{"formula": "alpha-quartz SiO2", "case": "Mg-Mg pair (Mg_Si–Mg_Si), charge -1, spin 1/2, about C1 symmetry, nucleus: O with 1 O at 1.32 Å and 1 Mg at 2.25 Å, part of the defect and with the most spin", "xc": "r2SCAN on HSE06 geometries", "nuclear quadrupole coupling constant of ¹⁷O [MHz]": 18.5, "site spin magnetisation (Voronoi-cell integration) [electrons]": 0.658}
{"formula": "diamond-cubic Ge", "sg": "Fd-3m, No. 227", "case": "interstitial Cr atom, at the measured lattice, charge +1, spin 5/2, about Td symmetry, nucleus: Cr with 10 Ge at 2.57 to 2.86 Å, part of the defect and with the most spin", "xc": "HSE", "remark": "not checked against measurements", "chromium-53 nuclear quadrupole coupling constant (NQCC) [MHz]": 0.00}
{"formula": "amorphous InGaZnO4 of low density (5.24 g/cm³)", "case": "nearest metal to an H on metal at an O vacancy holding one H (charge -1; with two electrons trapped on metals)", "xc": "r²SCAN", "remark": "such values missed their lab check; a learned potential made the glass; some sites may ionize in a larger cell; most sites are probably less stable than at charge +1", "magnitude of the ⁶⁷Zn quadrupole coupling constant C_Q, averaged over 12 sites where the metal is Zn [MHz]": 25.7, "min abs(C_Q) of ⁶⁷Zn over 12 sites where the atom is Zn [MHz]": 13.3, "12-site maximum of the magnitude of C_Q = eQV_zz/h for Zn-67 where the atom in question is Zn [MHz]": 51.8, "⁶⁷Zn C_Q magnitude std. dev. (1σ, 12 Zn sites) [MHz]": 11.4, "size of the quadrupole coupling C_Q of ⁶⁷Zn, mean over the 3 sites where it's bonded to 2 O and 1 H [MHz]": 30.7, "size of the quadrupole coupling C_Q of ⁶⁷Zn, mean over the 9 sites where it's bonded to 3 O and 1 H [MHz]": 24.0}
{"formula": "rutile TiO2", "sg": "P42/mnm", "case": "Ir on Ti's site, net spin 3 μB at charge +2 and 2 μB at charge +1", "xc": "HISS", "remark": "depends on the cell's size; such values missed their lab check", "E_rel (q = +2, from the q = +1 geometry) [eV]": 0.89, "Huang–Rhys S of the final charge state +2 after a vertical transition at the geometry of charge state +1": 15, "ħΩ (charge +2, +2/+1 configuration coordinate) [meV]": 50, "E_rel (q = +1, from the q = +2 geometry) [eV]": 0.95, "Huang–Rhys S of the final charge state +1 after a vertical transition at the geometry of charge state +2": 17, "ħΩ (charge +1, +2/+1 configuration coordinate) [meV]": 50}
{"formula": "hexagonal GaN", "case": "Cd-In pair (Cd_Ga–In_Ga), charge 0, spin 1/2, about Cs symmetry, nucleus: N with 3 Ga at 1.94 to 1.95 Å and 1 Cd at 2.25 Å, with the most spin", "xc": "r2SCAN on HSE06 geometries", "remark": "in a test radical the isotropic part was over 25% off the all-electron value", "isotropic part of the nitrogen-14 hyperfine tensor [MHz]": 24.7, "¹⁴N anisotropic hyperfine constant b (A∥ = a + 2b) [MHz]": 18.2}
{"formula": "beta-Ga2O3", "case": "Mg-Zn pair (Mg_Ga–Zn_Ga), charge 0, spin 1, on the Ga site with 4 O at a mean 1.84 Å and the Ga site with 6 O at a mean 2.00 Å, about C1 symmetry, nucleus: O with 3 Ga at 1.86 to 2.00 Å, 2.49 Å from the atom with the most spin", "xc": "PBEsol on HSE06 geometries", "remark": "the ground state is unsure", "¹⁷O hyperfine coupling (Axx + Ayy + Azz)/3 [MHz]": -12.5, "¹⁷O anisotropic HFCC A_aniso (A∥ = A_iso + 2A_aniso) [MHz]": -15.0, "nuclear quadrupole coupling constant of ¹⁷O [MHz]": 2.53, "site spin magnetisation (Voronoi-cell integration) [electrons]": 0.186}
{"formula": "reaction Mo(CH2CHCH2)Cp(CO)2* → Mo(cyclo[CCHCHCHCH])(CH2CHCH2)(CO)2* + H* on Mo(111)", "xc": "harmonic transition-state theory on r2SCAN+rVV10//rev-vdW-DF2", "remark": "the same calculation in rev-vdW-DF2 missed its lab check on barriers", "log10 kf(400 °C) in s⁻¹": 9.4, "base-10 logarithm of the per-site reverse rate constant in s⁻¹ at 300 °C and unit coverages": 5.8}
{"formula": "α-Al2O3", "sg": "R-3c", "case": "N on O's site next to interstitial Cu, charge +1, spin 1/2, about C1 symmetry, nucleus: N with 4 Al at 1.88 to 2.00 Å and 1 Cu at 1.90 Å, part of the defect, 1.9 Å from the atom with the most spin", "xc": "HSE", "local p-channel spin population (PAW-sphere projection) [electrons]": 0.114}
{"formula": "polar Pca2₁ HfO2 with cation-site fractions of 6.25% Ca and 12.5% Ta", "case": "stress-free, one quasi-random Hf26Ta4Ca2O64 cell, uniform polarization reversal through the tetragonal structure", "xc": "r2SCAN+rVV10", "average anion displacement relative to the cations [Å]": 0.568, "Z* of an anion averaged over its travel [e]": -1.94}
{"formula": "reaction Ir(hfac)(CO)2* → Ir(hfac)(CO)* + CO* on Ir(211) precovered with 5.5 CH3 per nm²", "case": "1.82 nm² cell, hfac: hexafluoroacetylacetonate", "xc": "harmonic transition-state theory on RPBE//rev-vdW-DF2", "remark": "the saddle has no imaginary mode on a rigid slab; may be too fast, as any rise to the separated fragments isn't counted; the reactant is unbound in this method, so this means little", "log10 kf(200 °C) in s⁻¹": 12.6, "log10 kf(300 °C) in s⁻¹": 12.6, "log10 kf(400 °C) in s⁻¹": 12.6}
{"formula": "c-Si", "case": "Ga–vacancy pair (Ga_Si–V_Si), in its lowest form at each charge", "xc": "HSE", "ε(+1/0) − E_VBM at ΔV/V = -1.5% (hydrostatic) [eV]": 0.226, "ε(+1/0) − E_VBM at ΔV/V = +1.5% (hydrostatic) [eV]": 0.312, "ε(+1/0) − E_VBM at +2% (001) biaxial strain, lowest-energy orientation [eV]": 0.113, "defect level E(+1/0) − Ev in the most stable orientation, uniaxially stressed along [110] to -1% strain [eV]": 0.095, "defect level E(+1/0) − Ev in the most stable orientation, uniaxially stressed along [110] to +1% strain [eV]": 0.207}
{"formula": "baddeleyite-type HfO2", "case": "Nb-Si pair (Nb_Hf–Si_Hf), net spin 1 μB at charge 0 and 2 μB at charge -1, in a metastable form at charge 0", "xc": "HISS", "remark": "such barriers missed their lab check, and real ones can be far lower", "classical barrier for electron capture at charge state 0 (configuration-coordinate diagram) [eV]": 0.15, "activation barrier for capture of an electron at charge 0, Marcus model [eV]": 0.14}
{"formula": "polar o-phase (Pca21) ZrO2 (010) film with 6 layers of metal ions and vacuum on both sides", "case": "polar axis c, with 2 HF taken up on each face per 27 Å² cell", "xc": "r2SCAN+rVV10", "remark": "not checked against measurements", "mean bond distance for surface fluorine with 1 nearest-neighbour cation [Å]": 1.94, "average Bader charge q(F) at surface sites with 1 nearest-neighbour cation [e]": -0.71, "average bond length of 4-fold coordinated surface O [Å]": 2.18, "Bader partial charge averaged over surface oxygen atoms bridging 4 cations [e]": -1.35, "⟨dM–OH⟩ for surface μ_2-OH [Å]": 2.17, "⟨q_Bader⟩ of μ_2-OH at the surface [e]": -0.67}
{"formula": "Ru", "sg": "Fm-3m, No. 225", "case": "in shear on (111) along [-1-12], other stresses relaxed", "xc": "r²SCAN", "remark": "past the first instability in r2SCAN", "shear force per unit deformed area at 10.5% shear strain [GPa]": 17.5, "shear force per unit deformed area at 14% shear strain [GPa]": 23.1, "shear force per unit deformed area at 17.5% shear strain [GPa]": 27.9, "shear force per unit deformed area at 21% shear strain [GPa]": 31.3, "shear force per unit deformed area at 24.5% shear strain [GPa]": 32.7, "shear force per unit deformed area at 26.2% shear strain [GPa]": 32.4}
{"formula": "the gas-phase abstraction Rh(EtCp)(chd) + CH3 → Rh(cyclo[C(CH2CH2)CHCHCHCH])(chd) + CH4", "case": "chd: 1,3-cyclohexadiene", "xc": "transition-state theory with Eckart tunneling on PBE0-D3(BJ)//ωB97X-D3(BJ)", "remark": "not checked against measurements", "log10 of the high-pressure-limit rate constant (cm³ molecule⁻¹ s⁻¹) at 100 °C": -18.5, "log10 of the high-pressure-limit rate constant (cm³ molecule⁻¹ s⁻¹) at 200 °C": -17.6, "log10 of the high-pressure-limit rate constant (cm³ molecule⁻¹ s⁻¹) at 300 °C": -16.9, "log10 of the high-pressure-limit rate constant (cm³ molecule⁻¹ s⁻¹) at 400 °C": -16.4}
{"formula": "N vacancy with added H near the Al2SiO5/GaN(0001) interface", "case": "0.8 Å into the GaN from interface 2, the N face, (000-1), of GaN against Al2SiO5", "xc": "HISS", "remark": "one site in one model; a metastable level in HSE06; the passivant doesn't stay bonded at the defect; includes a wider rearrangement of the stack; its depth differs with its charge; the same calculation in HSE06 missed its lab check", "thermodynamic charge-state transition energy (+2/+1) from the valence band top of GaN [eV]": 3.37}
{"formula": "wurtzite ZnO", "sg": "P6_3mc, No. 186", "case": "interstitial C atom, charge +1, 1 unpaired electron, no free-carrier scattering, 1e20 defects/cm³, averaged over directions", "xc": "r2SCAN + T-matrix and Boltzmann transport", "remark": "this method missed its lab check on dopants that give free carriers; the defect's scattering is probably a little low; leaves out scattering by the defect's spin or reorientation; rough, as an atom is too loosely held to be harmonic", "kL (T = 300 K, boundary scattering length 20 nm) [W m-1 K-1]": 8.76, "kL (T = 300 K, boundary scattering length 100 nm) [W m-1 K-1]": 15.0, "kL (T = 300 K, boundary scattering length 1000 nm) [W m-1 K-1]": 22.6}
{"formula": "cyclo[CH2CH2CH2CHCH2CH2CHCH] on the Al/Cu-terminated θ-CuAl2(101) surface", "xc": "rev-vdW-DF2", "remark": "this method missed its lab check", "formation energy with CH4(g) and H2(g) as reference states [eV]": 6.65}
{"formula": "Ag", "sg": "Fm-3m", "case": "free-standing 0.71 nm thick (111) film, 3 atomic layers, with 6.9 N atoms/nm² adsorbed in an ordered layer on the top face", "xc": "r²SCAN", "remark": "magnetic here, unlike the bulk, perhaps spuriously; the adsorbed layer is unstable against desorbing as molecules", "vertical distance of nitrogen above the slab's uppermost atom [Å]": 1.06, "shortest N–Ag adsorbate–substrate distance [Å]": 2.03}
{"formula": "clean MgO(100) surface with an adsorbed Nb_2 cluster", "case": "unreacted with the surface", "xc": "HSE06+D3(BJ)//r2SCAN+rVV10", "remark": "the same calculation in r2SCAN+rVV10 missed its lab check; the heaped form may be barely stable, or a saddle", "energy change on going from the flat-lying to the heaped or upright form [eV]": 1.70}
{"formula": "one H atom on a suspended h-BN monolayer with a N-centred tetravacancy (the N and its three nearest neighbours removed)", "case": "where it lands", "xc": "RPBE-D3(0) on r2SCAN+rVV10 geometries", "remark": "bonds of the sheet break open", "net spin moment [μ_B]": 1}
{"formula": "bare 4H-SiC(11-20)", "case": "O atom (in C2H3O2; bonded to C, and to Si of the surface; one of 2 alike) of reacted acetic acid (split into C2H3O2 (on C and Si) and H (on C)), coverage 0.93 per nm²", "xc": "PBEsol ΔSCF on r2SCAN+rVV10 geometries", "remark": "other products may be lower", "EB(O 1s) (adsorbate-free surface E_vac = 0, calibrated to one experimental line) [eV]": 536.71}
{"formula": "reaction acac* → CH3C(CH)O* + CH3CO* on Al/Ru-terminated RuAl(110)", "case": "acac: acetylacetonate", "xc": "rev-vdW-DF2", "remark": "not checked against measurements", "reaction energy for separately adsorbed reactants and products [eV]": -0.35}
{"formula": "the reaction Al(CH3CH(CH2)CH3)Cl2* → Al(CH3CH(CH2)CH3)Cl* + Cl* on Al-terminated NiAl(100)", "xc": "optB88-vdW//rev-vdW-DF2", "remark": "the same calculation in rev-vdW-DF2 missed its lab check", "reaction barrier measured from the adsorbed reactant [eV]": 0.22, "transition-state energy relative to the gas-phase reactant [eV]": -2.60}
{"formula": "reaction Ti(N(CH3)2)2Cl2* → Ti(CH3NCH2)(N(CH3)2)Cl2* + H* on Al-terminated Al3Ti(110) precovered with 8.6 Cl per nm²", "case": "1.4 nm² cell", "xc": "optB88-vdW//rev-vdW-DF2", "remark": "the same calculation in rev-vdW-DF2 missed its lab check on clean surfaces' barriers; the surface itself rearranges; may include a further rebuilding of the surface; the layer is metastable; it binds differently on the clean surface", "ΔEa,app (covered − clean), with gas-phase reference states [eV]": 0.97}
{"formula": "the reaction CH2NC* → CH2* + CN* on Si/Ti-terminated C54-TiSi2(131) (axes a < b < c)", "xc": "rev-vdW-DF2", "N–C distance in the transition state, breaking bond [Å]": 2.00, "imaginary frequency of the transition state (magnitude, rigid slab) [cm^-1]": 409, "transition-state net Bader charge of the adsorbate [e]": -2.09, "ΔE_ZPE‡ for the forward reaction [eV]": -0.09}
{"formula": "gaseous BCl2(iPr-amd)", "case": "name: dichloro(N,N'-diisopropylacetamidinato)borane", "xc": "ωB97X-D3(BJ)", "Hirshfeld charge on B [e]": 0.12, "net charge on each Cl atom from Hirshfeld population analysis [e]": -0.17, "Hirshfeld charge on the N,N'-diisopropylacetamidinato ligand [e]": 0.22}
{"formula": "beta-Si3N4", "case": "Si-Ti pair (Si_N–Ti_Si), charge +2, spin 3/2, on the N site with 3 Si at a mean 1.74 Å, about Cs symmetry, nucleus: Si with 4 N at 1.73 to 1.75 Å, 4.14 Å from the atom with the most spin, mean of 2 alike", "xc": "DD-PBE0 on HSE06 geometries", "remark": "the ground state is unsure", "site spin magnetisation (Voronoi-cell integration) [electrons]": 0.007}
{"formula": "(111) face of bare nickel", "case": "ordered monolayer of the thiol C11H24S (R-SH → RS* + ½ H2, R = undecyl), 4.81 molecules per nm², 1 per cell", "xc": "optB88-vdW on rev-vdW-DF2 geometries", "remark": "not checked against measurements", "ΔE_rxn per molecule (vs uncoated surface + gas, negative if favourable) [eV]": -2.84}
{"formula": "rutile GeO2", "case": "Mo atom occupying a Ge lattice site, charge +1, spin 1/2, about D2h symmetry, nucleus: O with 2 Ge at 1.91 to 1.92 Å and 1 Mo at 1.92 Å, 1.92 Å from the atom with the most spin, mean of 2 alike", "xc": "DD-PBE0 on HSE06 geometries", "¹⁷O hyperfine coupling (Axx + Ayy + Azz)/3 [MHz]": 2.65, "¹⁷O anisotropic HFCC A_aniso (A∥ = A_iso + 2A_aniso) [MHz]": 1.28, "nuclear quadrupole coupling constant of ¹⁷O [MHz]": 4.72, "site spin magnetisation (Voronoi-cell integration) [electrons]": -0.005}
{"formula": "a-InZnO (In:Zn = 1:1)", "case": "Zn atom (bonded to 4 O; 3.52 Å from the defect) at an O vacancy with one H 4.6 Å away (charge -1; as H on metal; the missing O was bonded to 3 In and 1 Zn; the metals nearest to the vacant site are In at 1.7 Å, In at 2.3 Å, In at 2.5 Å, In at 2.5 Å and Zn at 3.5 Å)", "xc": "r²SCAN", "remark": "such values missed their lab check; a learned potential made the glass; it may ionize in a larger cell; metals trap two of the electrons, and in HSE06 such forms are almost never as stable as charge +1", "electric quadrupole interaction constant C_Q(⁶⁷Zn) [MHz]": 24.5, "asymmetry parameter of the nuclear quadrupole interaction": 0.71}
{"formula": "a-InGaZnO (In:Ga:Zn = 10:1:1)", "case": "In atom (bonded to 5 O; 3.85 Å from the defect) at interstitial H (charge -1; as H on metal; nearest metals In at 1.7 Å, In at 2.0 Å, In at 3.1 Å, In at 3.5 Å and Ga at 3.7 Å)", "xc": "r²SCAN", "remark": "not checked against measurements; a learned potential made the glass; usually not the lowest form at this charge; without the cell's charged background, about 0.2 eV higher per unit of positive charge; with the core hole its sign may differ", "initial-state In 1s core-level shift (CLS) from the mean In binding energy in the defect-free film [eV]": 0.28, "initial-state indium 1s core-electron binding energy minus that of the same atom without the defect [eV]": 0.02}